DFT results

orthorhombic Cu₃TaTe₂Se₂ (No. 35), T/K = 600
functional: r²SCAN+rVV10
lattice thermal conductivity within one 100 nm grain (a): 1.6 W/(m K)
lattice thermal conductivity within one 100 nm grain (b): 1.4 W/(m K)
lattice thermal conductivity within one 100 nm grain (c): 1.4 W/(m K)

tetragonal LaHO (No. 129), free carriers (electrons)
functional: HSE06 + SOC
Seebeck coefficient at 900 K (doping 1e+18 per cm³): -584 μV/K
Seebeck coefficient at 900 K (doping 1e+19 per cm³): -388 μV/K
Seebeck coefficient at 900 K (doping 1e+20 per cm³): -204 μV/K
Seebeck coefficient at 900 K (doping 1e+21 per cm³): -97 μV/K

tetragonal Ag₂CdGeTe₄ (No. 82)
functional: r²SCAN+rVV10
nearest neighbours (Ge–Te): 2.61 Å
nearest neighbours (Ag–Te): 2.75 Å
nearest neighbours (Cd–Te): 2.81 Å

AlSe (P63mc)
functional: hybrid DFT (HSE06)
electronic permittivity: 5.87
refractive index: 2.42
birefringence: 0.317
reflectance below the gap: 0.173
electronic polarisability: 7.39 Å³ per formula unit

Na3AgS2 (Ibam)
functional: DFT (r2SCAN)
vibrational free energy (50 K): 30 meV/atom
vibrational free energy (100 K): 26 meV/atom
vibrational free energy (200 K): 6 meV/atom
vibrational free energy (298 K): -26 meV/atom
vibrational free energy (600 K): -164 meV/atom
vibrational free energy (1000 K): -406 meV/atom

cubic Ag₃Sn₂Si₃P₆ (No. 217), T/K = 600
functional: DFT (r2SCAN)
lattice thermal conductivity: 0.63 W/(m K)
isotopically pure lattice thermal conductivity: 0.69 W/(m K)
lattice thermal conductivity in 100 nm grains: 0.59 W/(m K)
lattice thermal diffusivity: 0.32 mm²/s
isochoric heat capacity: 1.98 MJ/(m³ K)
heat capacity weighted anharmonic linewidth percent of frequency: 5.6

tetragonal GdBi₂O₄Cl (No. 123), T/K = 600
functional: DFT (r2SCAN)
frequency below which heat is carried (50%): 61 cm-1
frequency below which heat is carried (90%): 326 cm-1

half-Heusler HoPtSb, free carriers (electrons)
functional: hybrid DFT (HSE06)
Seebeck coefficient at 300 K (doping 1e+18 per cm³): -297 μV/K
Seebeck coefficient at 300 K (doping 1e+19 per cm³): -216 μV/K
Seebeck coefficient at 300 K (doping 1e+20 per cm³): -177 μV/K
Seebeck coefficient at 300 K (doping 1e+21 per cm³): -61 μV/K

Sr2CoSi2O7 (P-421m)
functional: r²SCAN+U
nearest neighbours (Si–O): 1.60 Å
nearest neighbours (Co–O): 1.96 Å
nearest neighbours (Sr–O): 2.55 Å

Mg3Ti2O7 (Cmc21), holes
functional: r²SCAN + SOC
Seebeck coefficient at 900 K (doping 1e+18 per cm³): 796 μV/K
Seebeck coefficient at 900 K (doping 1e+19 per cm³): 597 μV/K
Seebeck coefficient at 900 K (doping 1e+20 per cm³): 400 μV/K
Seebeck coefficient at 900 K (doping 1e+21 per cm³): 210 μV/K

tetragonal Ba₅BiSbO₂ (No. 123), free carriers (electrons)
functional: r²SCAN + SOC
remark: The undoped crystal's own electrons and holes change the coefficient by 10 μV/K or more up to 10¹⁸ per cm³ at 600 K and up to 10¹⁹ at 900 K, and the second set's often at heavier doping and lower temperature too. Those values hang on the gap, and on giving electrons and holes the same relaxation time. r2SCAN usually makes a gap too narrow. HSE06 gives these bands a gap of 0.52 eV
Seebeck coefficient at 900 K (doping 1e+18 per cm³): -86 μV/K
Seebeck coefficient at 900 K (doping 1e+19 per cm³): -235 μV/K
Seebeck coefficient at 900 K (doping 1e+20 per cm³): -134 μV/K

YPdAuSi2 (I-4m2)
functional: PBEsol + SOC
highest phonon energy: 59 meV

hexagonal SiP₂O₇ (No. 176)
functional: DFT (r2SCAN)
powder d: 0.00 pm/V
largest d with pump and harmonic polarised alike: 0.00 pm/V

SrNi2(PO4)2 (P-1)
functional: r²SCAN+U
mean phonon frequency (Sr): 131 cm-1
mean phonon frequency (Ni): 213 cm-1
mean phonon frequency (P): 639 cm-1
mean phonon frequency (O): 514 cm-1

half-Heusler DyNiSb
functional: DFT (r2SCAN)
largest Pockels coefficient: 2.50 pm/V
largest n3r: 172 pm/V
largest n3r over the permittivity along the field: 8.71 pm/V
refractive index: 4.099

monoclinic Lu₃BiO₃ (No. 12), hole transport
functional: HSE06 + SOC
Seebeck coefficient at 300 K (doping 1e+18 per cm³): 507 μV/K
Seebeck coefficient at 300 K (doping 1e+19 per cm³): 311 μV/K
Seebeck coefficient at 300 K (doping 1e+20 per cm³): 134 μV/K
Seebeck coefficient at 300 K (doping 1e+21 per cm³): 25 μV/K

tetragonal In₂Te₃ (No. 109)
functional: HSE06 + SOC
undoped conductivity over relaxation time (900 K): 0.00020 ×10¹⁸ per Ω m s

tetragonal Cu₂CdSiSe₄ (No. 121)
functional: DFT (r2SCAN)
volume: 22.4 Å³/atom

trigonal ZrCu₂P₂ (No. 164)
functional: DFT (r2SCAN)
mean phonon frequency (Zr): 152 cm-1
mean phonon frequency (Cu): 143 cm-1
mean phonon frequency (P): 313 cm-1

orthorhombic Ba₂SrF₆ (No. 71), free carriers (electrons)
functional: r²SCAN + SOC
Seebeck coefficient at 600 K (doping 1e+18 per cm³): -499 μV/K
Seebeck coefficient at 600 K (doping 1e+19 per cm³): -304 μV/K
Seebeck coefficient at 600 K (doping 1e+20 per cm³): -129 μV/K
Seebeck coefficient at 600 K (doping 1e+21 per cm³): -60 μV/K

ε-FeO(OH)
functional: r²SCAN+U
mean phonon frequency (Fe): 247 cm-1
mean phonon frequency (O): 444 cm-1
mean phonon frequency (H): 1673 cm-1

defect chalcopyrite HgGa₂Te₄, T/K = 600
functional: r²SCAN+rVV10
frequency below which heat is carried (50%): 20 cm-1
frequency below which heat is carried (90%): 54 cm-1

T′-La₄Ni₃O₈
functional: r²SCAN+U
magnetic moment: 0.00 μB/atom

GaAlN2 (Pmc21)
functional: DFT (r2SCAN)
mean on site force constant (Ga): 306 N/m
mean on site force constant (Al): 348 N/m
mean on site force constant (N): 328 N/m